DFT results

Q: What does DD-r2SCAN give for a nearest-neighbor As(Si)–Ga(Si) pair in alpha-quartz SiO2 (in its lowest form at each charge) (remark: not checked against measurements)?
A: The charge-state +1 relaxation volume, Fermi level pinned to the valence band edge is 2.4 Å^3 and the defect relaxation volume in charge state +1 at EF = E_CBM is 23.0 Å^3.

Q: What does optB88-vdW//rev-vdW-DF2 give for the elementary step MoO2Br* + * → MoO2* + Br* on Mo5Si3(110) with Si termination (remark: the same calculation in rev-vdW-DF2 missed its lab check; no saddle, and the path may rise further)?
A: The barrier along the proposed path, relative to the adsorbed reactant is 0.35 eV.